Computed values

gas-phase reaction CH3C(O)OH + Si(OCH3)(OSiH3)3 → Si(OH)(OSiH3)3 + CH3OC(CH3)O, second reactant: a molecular model of a methoxy group; surface modeled: silica
functional: transition-state theory with Eckart tunneling on ωB97M-V//ωB97X-D3(BJ)
remark: not checked against measurements
log10(k∞/cm³ molecule⁻¹ s⁻¹) at 100 °C: -50.9
log10(k∞/cm³ molecule⁻¹ s⁻¹) at 200 °C: -43.6
log10(k∞/cm³ molecule⁻¹ s⁻¹) at 300 °C: -38.8
log10(k∞/cm³ molecule⁻¹ s⁻¹) at 400 °C: -35.3

6 Sb atoms clustered on an α-cristobalite SiO2(101) surface having 4.9 single surface hydroxyls (one OH per Si) per nm², non-reacted adsorption configuration
functional: DFT (PBEsol)
remark: the same calculation in r2SCAN+rVV10 missed its lab check; the flat form isn't level
energy of the heaped or upright form less the flat-lying form: -2.00 eV

gaseous AlI2, name: aluminium diiodide
functional: ωB97X-D3(BJ)
zero-point vibrational energy: 0.050 eV

gas-phase ion-pair formation e⁻ + GeH2(PMe3) → GeH2⁻ + PMe3⁺ + e⁻
functional: r2SCAN-D4//ωB97X-D3(BJ)
remark: not checked against measurements
thermochemical threshold at 0 K: 7.90 eV

gas-phase reaction Y(MeCp)3 + HF → Y(MeCp)2F + MeCpH
functional: r2SCAN-D4//ωB97M-V
remark: not checked against measurements; the reactants first form a complex; the barrier from the reactants' complex may be much higher
ΔH‡ (298 K), one step, relative to separated reactants: -55.2 kJ/mol

elementary step cyclo[C(C(CH)(CH3))CHCHC(CH3)CHCH]* + O* -> cyclo[C(C(C)(CH3))CHCHC(CH3)CHCH]* + OH* on the Ru(0001) surface
functional: RPBE//rev-vdW-DF2
remark: not checked against measurements
ΔEr (each adsorbed species calculated separately): 0.44 eV

LiPd2Sn (space group Fm-3m)
functional: r2SCAN + Boltzmann transport
remark: this method missed its lab check; the phonons aren't converged; the lattice has imaginary phonons at 295 K in one or more functionals
phonon-limited electrical resistivity at 295 K: 9.05 micro-ohm cm
phonon-limited electrical resistivity at 373 K: 11.6 micro-ohm cm
phonon-limited electrical resistivity at 673 K: 21.0 micro-ohm cm

diamond-cubic Ge (space group Fd-3m), chlorine substitutional, Δμi = 0 for all elements, relative to the elemental phases
functional: r2SCAN with HSE06 band edges
remark: an unsure finite-size correction; not checked against measurements
defect formation energy with EF halfway between the VBM and CBM: 2.21 eV
q minimizing the formation energy E_f(q) at EF = Eg/2 above the VBM: 0.00 e

Ta4N3 (space group I4/mmm), copper substitutional on tantalum, chemically ordered alloy, energetically preferred inequivalent site
functional: r2SCAN meta-GGA
remark: not checked against measurements
solution energy of Cu relative to bulk Cu and bulk Ta: 1.61 eV

the intermediate in the aqueous oxidation of the Si-H bond of Si(SiH3)3-H (a cluster model of silicon) by ClO⁻, 3 further explicit waters, etchant at 1 mol/L, multistep oxidation; at this point: adduct
functional: ωB97M-V/SMD//B3LYP-D4
Wiberg bond index of the Si–H bond to the leaving group: 0.89
central Si atomic charge (IAO): 0.32 e
IAO atomic charge on the departing H atom: -0.15 e
WBI of the newly formed Si–O bond: 0.33

gaseous SiBr2, name: dibromosilylene
functional: ωB97M-V//ωB97X-D3(BJ)
remark: not checked against measurements
vertical electron affinity EA_v: 1.07 eV
AEA: 1.35 eV
VDE (anion): 1.55 eV

aqueous Si-O scission with HF as the etching species (Si(OSiH3)F2-OSiH3 cluster for SiO2), associative pathway, 3 additional explicit waters, etchant concentration 1 mol/L
functional: ωB97M-V/SMD//B3LYP-D4
remark: this method missed its lab check; the change with temperature is unreliable
Gibbs energy of activation at 80 °C taken as the largest increase from the reactants or any preceding minimum: 51.7 kJ/mol
log10 of the reaction rate per bond in 1/s from the Eyring equation at 80 °C with 1 M etchant: 5.2

bimolecular gas-phase exchange CuI + Al(CH3)3 → Cu(CH3) + Al(CH3)2I
functional: ωB97M-V//ωB97X-D3(BJ)
remark: not checked against measurements
ΔH_rxn at 298 K: 29.6 kJ/mol
reaction free energy ΔG at 100 °C and 1 bar: 27.6 kJ/mol
reaction free energy ΔG at 200 °C and 1 bar: 26.9 kJ/mol
reaction free energy ΔG at 300 °C and 1 bar: 26.2 kJ/mol
reaction free energy ΔG at 400 °C and 1 bar: 25.6 kJ/mol

CH3 adsorbed on Al-terminated θ-CuAl2(001) precovered with 4.1 CH3 per nm², 1.46 nm² cell
functional: RPBE//rev-vdW-DF2
remark: the same calculation in rev-vdW-DF2 missed its lab check on clean surfaces; the surface itself rearranges
chemisorption or physisorption energy (negative if bound): -1.86 eV
ΔΔE_ads vs. clean surface (positive = weaker binding): 0.09 eV

bare Mo(110) surface, reaction MoO2Cl2 → MoO2Cl* + Cl* at a full inhibitor layer of methoxytrimethylsilane (bound by SiMe3(OMe) → SiC4H11O* + ½ H2; 2.6 per nm²), surface cell area 1.54 nm², p = 10 Pa
functional: transition-state theory on optB88-vdW//r2SCAN+rVV10
remark: not checked against measurements; an unconfirmed saddle; the product can fall back, so it assumes a further step that takes 1 s; with estimated vibrations
log10 of the net turnover frequency in s⁻¹ at 250 °C, neglecting competing reactions: 3.6
log10 of the net turnover frequency in s⁻¹ at 400 °C, neglecting competing reactions: 2.9
log10 of the net turnover frequency in s⁻¹ at 550 °C, neglecting competing reactions: 2.3

free pair of neutral nitrogen and tantalum atoms, lowest state found, referenced to the free atoms
functional: scalar-relativistic PBE0
remark: not checked against measurements; lacks spin-orbit coupling, which matters here
pair potential V(r) at r = 0.8 Å: 132.1 eV
pair potential V(r) at r = 0.9 Å: 73.89 eV
pair potential V(r) at r = 1 Å: 40.15 eV
pair potential V(r) at r = 1.1 Å: 20.34 eV
pair potential V(r) at r = 1.2 Å: 8.480 eV
pair potential V(r) at r = 1.3 Å: 1.203 eV